r2SCAN+rVV10 run on InGaP2(001) (P-4m2) [zincblende (100)] on a barium metaniobate (021) (C2221) substrate finished: work of separation = 0.63 J/m^2, shortest film–substrate distance = 1.91 Å, interfacial dipole = 2.01 eV
r2SCAN+rVV10 run on R-3c LaAlO3(10-14) on Fd-3m Si(110) finished: work of separation = 2.11 J/m^2, shortest film–substrate distance = 1.75 Å, interfacial dipole = -2.57 eV
r2SCAN+rVV10 run on titanium nitride (100) (Fm-3m) on a lead telluride (100) (Fm-3m) substrate (remark: this method failed a lab check: work of separation) finished: work of separation = 0.66 J/m^2
r2SCAN+rVV10 run on Ag3Sn(100) (Pmmn) on a nickel disilicide (111) (Fm-3m) substrate finished: work of separation = 1.69 J/m^2, shortest film–substrate distance = 2.47 Å, work function of Ag3Sn minus that of NiSi2 = -0.14 eV
r2SCAN+rVV10 run on Ag2BaSnSe4(010) (I222) on a PbBi2S4(100) (Pnma) substrate finished: work of separation = 0.33 J/m^2, shortest film–substrate distance = 2.52 Å, interfacial dipole = 0.15 eV
r2SCAN+rVV10 run on R-3m Sb2Te3(0001) on Pbca ZnAs(001) finished: work of separation = 0.34 J/m^2, shortest film–substrate distance = 2.90 Å, interfacial dipole = -0.36 eV
r2SCAN+rVV10 run on molybdenum ditelluride (0001) (P63/mmc) on an aluminum titanate (010) (Cmcm) substrate finished: work of separation = 0.37 J/m^2, shortest film–substrate distance = 3.09 Å, interfacial dipole = -0.23 eV
r2SCAN+rVV10 run on antimony telluride (0001) (R-3m) on a strontium sulfide (100) (Fm-3m) substrate finished: work of separation = 0.32 J/m^2, shortest film–substrate distance = 3.53 Å, interfacial dipole = 0.36 eV